Calculated properties

crystal & space group & method & result \\
\hline
LaPtGe3 & I4mm & DFT (r2SCAN) & mean Bader charge on lanthanum atoms 1.62 e; mean Bader charge on platinum atoms -1.23 e; mean Bader charge on germanium atoms -0.13 e \\
MgTi2S4 & C2/m & DFT (r2SCAN) & ⟨V_Bader⟩(Mg) 5.6 Å3; ⟨V_Bader⟩(Ti) 9.5 Å3; ⟨V_Bader⟩(S) 26.0 Å3 \\
KPbHgCl5 & C2/c & r2SCAN+rVV10 & ⟨V_Bader⟩(K) 22.9 Å3; ⟨V_Bader⟩(Pb) 24.5 Å3; ⟨V_Bader⟩(Hg) 25.4 Å3; ⟨V_Bader⟩(Cl) 35.1 Å3 \\
FrGaCr2O8 & P-3 & r2SCAN+U & number of electrons in occupied 2p states per O atom 4.7; normalized first moment of the occupied O 2p projected density of states about the VBM -2.02 eV \\
Hf2ZrNi2Pd2As4 & Pm & DFT (r2SCAN) & number of electrons in occupied 4d states per Pd atom 9.2; occupied Pd 4d band centre relative to EF -3.74 eV; number of electrons in occupied 4s states per As atom 1.5; occupied As 4s band centre relative to EF -12.25 eV; number of electrons in occupied 4p states per As atom 3.8; occupied As 4p band centre relative to EF -4.39 eV \\
Ni2RuIrAl4 & R-3m & DFT (r2SCAN) & on-site magnetic moment m_Ni 0.26 μB; on-site magnetic moment m_Ru 0.15 μB; on-site magnetic moment m_Ir 0.11 μB \\
Sr4MgAu & P21/m & DFT (r2SCAN) & d ln M/d ln V 0.26; B 17.1 GPa \\
Y4NiIn & F-43m & DFT (r2SCAN) & orbital-resolved DOS at EF for Y 4d (eV⁻¹ per Y atom) 1.02; orbital-resolved DOS at EF for Ni 3d (eV⁻¹ per Ni atom) 0.36; orbital-resolved DOS at EF for In 5s (eV⁻¹ per In atom) 0.025; orbital-resolved DOS at EF for In 5p (eV⁻¹ per In atom) 0.43 \\